formula & space group & system & functional & remark & ⁹¹Zr anisotropic hyperfine coupling constant b (A∥ = a + 2b) [MHz] \\
\hline
monoclinic zirconium(IV) oxide & - & nitrogen replacing oxygen adjacent to a missing oxygen atom, charge 0, spin 1/2, on the O site with 4 Zr at a mean 2.21 Å and the O site with 3 Zr at a mean 2.09 Å, about C1 symmetry, nucleus: Zr with 6 O at 2.04 to 2.27 Å, with the most spin & DD-PBE0 on HSE06 geometries & hardly checked against measurements for such a metal; the orbital term is left out, and may be large; the isotropic part lacks core polarization & -14.4 \\
ordered Hf$_{0.5}$Zr$_{0.5}$O$_{2}$ & Pc & aluminum replacing zirconium adjacent to a missing oxygen atom, polar orthorhombic phase, Hf and Zr in alternate (001) planes, charge +2, spin 1/2, on the O site with 2 Hf and 2 Zr at a mean 2.19 Å, about C1 symmetry, nucleus: Zr with 7 O at 2.04 to 2.51 Å, 2.51 Å from the atom with the most spin & DD-PBE0 on HSE06 geometries & the isotropic part lacks core polarization & -0.33 \\